Within r2SCAN+U, the iron oxide Fe$_{13}$O$_{20}$ (P2$_1$/c) is found to have a mean atomic volume of 10 Å^3/atom.